Computed values

Within PBE, rhombohedral lead zirconate (#160) is found to have a computed band gap of 3.09 eV.